We ran RPBE//rev-vdW-DF2 on the reaction Mo(PhEt)2* → Mo(cyclo[C(CHCH3)CHCHCHCHCH])(PhEt)* + H* on Mo(110) precovered with 9.1 NH per nm² (1.75 nm² cell, PhEt: ethylbenzene) (remark: the layer rearranges into a higher form than its reference, and a lower one may exist; any barrier to entering the layer is left out) and found that its saddle-point energy with respect to the gaseous reactant is 2.74 eV. We ran RPBE//rev-vdW-DF2 on the elementary step SiHBr3* → SiBr3* + H* over the silicon-terminated (021) facet of C49-phase TiSi2 (axis convention a < c < b) and found that its saddle-point energy with respect to the gaseous reactant is 0.65 eV. When the reaction AlH2(iPr-amd)* → AlH2* + iPr-amd* on Al-terminated θ-CuAl2(001) (iPr-amd: N,N'-diisopropylacetamidinate) is calculated with RPBE//rev-vdW-DF2 (remark: the barrier may be too low, as DFT didn't follow the whole path; DFT didn't follow the whole path), the saddle-point energy with respect to the gaseous reactant is 0.63 eV. We ran RPBE//rev-vdW-DF2 on the dissociation of adsorbed BH3 into adsorbed BH2 and H on Cl-precovered Rh(111) (7.0 Cl atoms per nm²) (surface cell area 1.01 nm²) (remark: any barrier to entering the layer is left out) and found that its saddle-point energy with respect to the gaseous reactant is -0.69 eV. When the reaction Ru(C6H6)(chd)* → Ru(chd)* + C6H6* on Ru(0001) precovered with 10.1 H per nm² (1.59 nm² cell, chd: 1,3-cyclohexadiene) is calculated with RPBE//rev-vdW-DF2 (remark: the search may have missed a lower arrangement of the layer; the path may rise further; any barrier to entering the layer is left out; only an estimate, as no saddle converged), the saddle-point energy with respect to the gaseous reactant is 1.60 eV. When the fragmentation of surface-bound SiI3N(C(CH3)(NCH(CH3)2))(CH(CH3)2) into the adsorbates N,N'-diisopropylacetamidinate and SiI3 on the cobalt/silicon-terminated (100) face of CoSi (iPr-amd: N,N'-diisopropylacetamidinate) is calculated with rev-vdW-DF2 (remark: this method missed its lab check; only an estimate, as no saddle converged), the saddle-point energy with respect to the gaseous reactant is -0.63 eV. When decomposition of adsorbed Co(CO)4 to adsorbed Co(CO)3 and adsorbed CO on the Co(0001) surface is calculated with rev-vdW-DF2 (remark: this method missed its lab check; it probably has a faster way to split; further bonds break past the saddle), the saddle-point energy with respect to the gaseous reactant is -3.40 eV. We ran r2SCAN+rVV10//rev-vdW-DF2 on the reaction SiF4* → SiF3* + F* on Si-terminated tetragonal MoSi2(112) precovered with 14.5 F per nm² (1.24 nm² cell) (remark: the same calculation in rev-vdW-DF2 missed its lab check on clean surfaces' barriers; the layer has a lower arrangement that the search missed; the surface itself rearranges; counts from the reactant's rearranged layer; the top may be too high, as its layer is in a higher form than the reactant's; may include a further rebuilding of the surface; only an estimate, as no saddle converged) and found that its saddle-point energy with respect to the gaseous reactant is 2.71 eV and its change in transition-state energy from the clean surface, with both energies relative to the gas is 2.06 eV.